DFT results

- diamond cubic Si [Fd-3m], Al on Si's site next to Se on Si's site, in its lowest form at each charge: DFT (r2SCAN) lowest principal elastic dipole moment at charge 0 (positive sign: defect expands the lattice) 1.9 eV, median of the three elastic dipole tensor eigenvalues for the defect with charge 0 (positive when the crystal tends to expand) 7.0 eV, largest eigenvalue of the defect force-dipole tensor at charge 0 (positive when the defect expands the lattice) 7.0 eV
- hexagonal niobium nitride (NbN) [P-6m2], Ca solute, rich limits set by the pure elements or spontaneous vacancies, ignoring other compounds: RPBE on r²SCAN geometries (remark: the same calculation in r2SCAN missed its lab check; a structure wasn't relaxed in its final electronic state; this route is in doubt) equilibrium activation energy Q for diffusion via Nb vacancies in the Nb-rich limit, measured from its lowest-energy site 5.25 eV, equilibrium Ea for Nb-vacancy-assisted diffusion from the ground-state site, N-rich 3.34 eV
- Rh(CH3)F5···Ga(CH3)2F product complex formed by gas-phase ligand exchange between RhF6 and Ga(CH3)3, quartet: ωB97X-D3(BJ) rhodium–fluorine distance for the bond that the reaction cleaves 4.03 Å, MBO of the Rh–F bond that breaks in the reaction 0.00, gallium–carbon distance for the bond that the reaction cleaves 4.79 Å, MBO of the Ga–C bond that breaks in the reaction 0.00, d(Rh–C) for the bond formed by the reaction 2.02 Å, MBO of the Rh–C bond that forms in the reaction 0.95
- hydroxylated monoclinic HfO2(-111), with 2.3 terminal OH and 2.3 bridging OH per nm², band of the antisymmetric Mo-F stretch of F bonded to Mo (one mode per cell) at the reacting site after the step O-H* + MoF6 → O-MoF5* + HF, 1.3 nm² cell: r²SCAN+rVV10 (remark: such values missed their lab check in r2SCAN+rVV10; other bonds also changed, which the equation doesn't show; the product may have lower forms) vibrational frequency in the harmonic approximation 642 cm-1, harmonic frequency ω of the deuterated analog (D for H) 637 cm-1
- a-InGaZnO (In:Ga:Zn = 1:4:1), O atom (bonded to 3 Ga and 1 Zn; 2.89 Å from the defect) at an O vacancy holding one H (charge +1; as H on metal; the missing O was bonded to 1 In, 2 Ga and 1 Zn; nearest metals Ga at 1.8 Å, In at 2.3 Å, Ga at 2.8 Å, Zn at 2.9 Å and Zn at 3.2 Å): DFT (r2SCAN) (remark: not checked against measurements; a learned potential made the glass; without the cell's charged background, about 0.2 eV higher per unit of positive charge; with the core hole its sign may differ) initial-state O 1s core-level binding energy shift relative to the O average in the defect-free film 0.42 eV, initial-state oxygen 1s core-electron binding energy minus that of the same atom without the defect 0.31 eV
- splitting of adsorbed SiHBr3 into adsorbed SiBr3 and one hydrogen adatom on the silicon-terminated (210) face of HfSi (axis lengths b < c < a): RPBE//rev-vdW-DF2 (remark: not checked against measurements) reaction energy at infinite separation of the adsorbed species -0.40 eV
- wurtzite gallium nitride, As-for-N substitution complexed with a Be-for-Ga substitution (AsN–BeGa), charge +1, Cs symmetry, local vibrational mode: the 3rd highest of 7, mostly of atoms other than the defect's Be, in a phonon gap: PBEsol at r²SCAN's lattice (remark: its lab check passed, but had no case like this; the structure may be metastable in r2SCAN; the structure changed as it relaxed) vibrational frequency in the harmonic approximation 502 cm-1
- the reaction TiCpCl3* → TiCl3* + (Cp)* on Al-terminated γ-TiAl(110) precovered with 7.3 Cl per nm², 1.37 nm² cell: RPBE//rev-vdW-DF2 (remark: the surface itself rearranges; the program warned about an electronic state; counts from the reactant's rearranged layer; the search may have missed a lower arrangement of the layer; may include a further rebuilding of the surface; the layer is metastable; a lower path may have been missed; only an estimate, as no saddle converged) transition-state level on the energy profile, with the gas-phase reactant as zero 3.11 eV
- zinc-blende AlAs [F-43m], O on As's site next to interstitial H, charge +2: DFT (r2SCAN) (remark: such values missed their lab check, which had only other elements; one k-point can split like atoms by about 0.3 eV) Al 2p ΔBE (initial state, defective minus perfect crystal, 2-atom average at 2.1 Å from the defect center) 1.18 eV, initial-state chemical shift of the aluminum 2p binding energy for one atom 3.2 Å from the centre of the defect, referenced to the perfect lattice 1.22 eV, initial-state chemical shift of the aluminum 2p binding energy for one atom 3.8 Å from the centre of the defect, referenced to the perfect lattice 0.41 eV, Al 2p BE(defective) − BE(pristine), initial state only, 2-atom mean for the lower-valued of 2 kinds of site at 4.0 Å from the defect centre 0.57 eV, initial-state chemical shift of the aluminum 2p binding energy, referenced to the perfect lattice, for the atom with the higher value of 2 distinct kinds lying 4.0 Å from the centre of the defect 1.20 eV
- Br-adsorbed InP(110) (θ = 5.4 Br/nm², initially adsorbate-free surface), 1.47 nm² cell: r²SCAN+rVV10 (remark: a rebuilt layer, which a real surface needn't reach; from a provisional projection) average Br–In ICOHP of added Br bonded to 1 In -5.48 eV, mean ICOBI per Br–In bond, added Br with 1 In neighbors 0.91
- amorphous InGaZnO4 surface carrying 6.9 × 10¹⁴ OH/cm², band of the bend of OH bonded to Ga and In (mixed with the scissor of SiH2 bonded to two O; the 2nd highest in wavenumber of 5 such; one mode per cell) at the reacting site after the step O-SiH2(NEt2)* + H2O → O-SiH2(OH)* + HNEt2 (earlier: SiH2(NEt2)2 binds at O-H and loses NEt2 as HNEt2), 1.2 nm² cell: r²SCAN+rVV10 (remark: such values missed their lab check in r2SCAN+rVV10; one small patch, and a learned potential made the glass; the product may have lower forms) vibrational frequency in the harmonic approximation 967 cm-1, harmonic frequency ω of the deuterated analog (D for H) 718 cm-1
- 4H-silicon carbide, Si on the C site complexed with Si on the C site (SiC–SiC), 4H polytype, charge 0, Cs symmetry: HSE06 at r²SCAN's lattice average distance between the defect Si atom and 4 neighboring Si atoms 2.151 Å
- fluorinated α-Al2O3(0001), with 10.2 F per nm², reaction Al* + 3 F* + CF3COOH(g) → Al vacancy + AlF2(CF3COO)(g) + HF(g) at a top Al atom (originally bonded to 3 F and 3 O), in a rebuilt form of the surface, 1.37 nm² cell: r²SCAN+rVV10 (remark: this method missed its lab check on which materials etch; the surface has many rebuilt forms, and lower ones may exist) net reaction energy per atom removed 4.56 eV
- CH3NH2 on the Al-terminated (110) surface of D0₂₃ ZrAl3: optB88-vdW//rev-vdW-DF2 (remark: the same calculation in rev-vdW-DF2 missed its lab check) adsorption energy E_ads (negative = bound) -1.15 eV, E_form (ref. CH4(g), NH3(g), H2(g)) -0.13 eV
- A-type lanthana, N-for-O substitution complexed with a Zr-for-La substitution (NO–ZrLa), charge +1, spin 1/2, on the O site with 6 La at a mean 2.73 Å, about C1 symmetry, nucleus: O with 1 Zr at 2.13 Å and 3 La at 2.46 to 2.58 Å, 2.65 Å from the atom with the most spin: hybrid DFT (HSE06) (remark: this charge is never the stable one) p-projected spin magnetization within the atom's PAW sphere 0.063 electrons
- silanol-terminated SiO2 (α-cristobalite, (101) face) with 4.9 single ≡Si–OH sites per nm², C atom (in C6H19HfInN3O2; bonded to 3 H and N; 1.3 Å above the adsorbate-free surface's top heavy atom) of the adsorbed product of the step In-O-H* + Hf(NMe2)4 → In-O-Hf(NMe2)3* + HNMe2 (earlier: InMe3 binds at O-H and loses Me as CH4, then H2O replaces the grafted group's Me with OH, releasing CH4 (twice)), coverage 0.61 per nm²: PBEsol ΔSCF on r²SCAN+rVV10 geometries (remark: not checked against measurements; the product may have lower forms) C 1s CLS referenced to C bonded to 3 H and N in free Hf(NMe2)4, average of 8 like atoms -0.06 eV
- B4 zinc oxide, Pd-for-Zn substitution (PdZn), charge +1, spin 3/2, about C3v symmetry, nucleus: O with 3 Zn at 2.01 Å and 1 Pd at 2.06 Å, 2.06 Å from the atom with the most spin: PBEsol on HSE06 geometries ¹⁷O isotropic hyperfine coupling constant -19.5 MHz, axial component of the ¹⁷O hyperfine tensor, (A∥ − A_iso)/2 -9.85 MHz, ¹⁷O quadrupolar coupling constant CQ -2.87 MHz, spin density integrated over the atom's Voronoi cell 0.279 electrons
- trigonal ditungsten carbide (W2C) [P-31m], Sn hopping between interstitial positions: optB86b-vdW on r²SCAN geometries (remark: not checked against measurements; a lower, disordered structure isn't counted) barrier to migration parallel to the (001) plane 0.93 eV, migration energy for three-dimensional diffusion 2.44 eV, highest saddle-point energy along the Sn diffusion path relative to bulk Sn 8.78 eV
- vapor-phase conversion of SiH2ClCH3 and BH3 into SiH3Cl and BH2CH3 by exchange of ligands: transition-state theory with Eckart tunneling on PW6B95-D3(BJ)//ωB97X-D3(BJ) (remark: not checked against measurements) log10 of the bimolecular rate constant in cm³/(molecule·s) at 100 °C (high-pressure limit) -20.3, log10 of the bimolecular rate constant in cm³/(molecule·s) at 200 °C (high-pressure limit) -18.9, log10 of the bimolecular rate constant in cm³/(molecule·s) at 300 °C (high-pressure limit) -18.1, log10 of the bimolecular rate constant in cm³/(molecule·s) at 400 °C (high-pressure limit) -17.4
- Zr on Si's site near the interface of Hf0.5Zr0.5O2/SiO2 on Si(001), 0.4 Å into the amorphous SiO2 from interface 3, the second interface of SiO2 with Hf0.5Zr0.5O2, at a site bonded to 4 O: hybrid DFT (HSE06) (remark: one site in one model) total spin moment in charge state 0 0.00 μ_B, distance from the Zr atom to its nearest bonded neighbor, O, in the 0 charge state 1.955 Å, IAO partial charge on Zr (charge state 0) 1.64 e
- cyclo[CH2CH2CH2CH2CH2] on the Mo/Si-terminated tetragonal MoSi2(110) surface: detailed balance with unit sticking on r²SCAN+rVV10//rev-vdW-DF2 (remark: the same calculation in rev-vdW-DF2 missed its lab check on binding energies) log10 of the thermal desorption rate constant k_des in s⁻¹ at 200 °C 9.4, log10 of the thermal desorption rate constant k_des in s⁻¹ at 300 °C 10.5, log10 of the thermal desorption rate constant k_des in s⁻¹ at 400 °C 11.3
- monoclinic zirconium dioxide, Cl-for-O substitution complexed with a Sr-for-Zr substitution (ClO–SrZr), charge -2, spin 1/2, on the O site with 3 Zr at a mean 2.09 Å, about C1 symmetry, nucleus: Sr with 6 O at 2.28 to 2.52 Å and 1 Cl at 2.74 Å, part of the defect, 3.64 Å from the atom with the most spin: r²SCAN on HSE06 geometries electric quadrupole coupling constant of strontium-87 58.0 MHz, spin density integrated over the atom's Voronoi cell 0.001 electrons
- elementary step *Al(N(CH3)2)2Cl → *Al(N(CH3)2)2 + *Cl over the Al-terminated NiAl (100) facet: RPBE//rev-vdW-DF2 transition-state energy relative to the adsorbed reactant 0.44 eV, transition-state level on the energy profile, with the gas-phase reactant as zero -1.54 eV
- hafnon (hafnium silicate), Ti-for-Hf substitution complexed with a vacant O site (TiHf–VO), charge +2: DFT (r2SCAN) O Bader charge (one atom, 2.0 Å from the defect center) -1.47 e, mean Bader charge per atom for 2 O atoms lying 2.2 Å from the defect center -1.43 e, mean Bader charge per atom for 2 O atoms lying 2.3 Å from the defect center -1.44 e, O Bader charge (one atom, 2.9 Å from the defect center) -1.43 e, O Bader charge (one atom, 3.0 Å from the defect center) -1.36 e, Hf Bader charge (one atom, 3.1 Å from the defect center) 2.74 e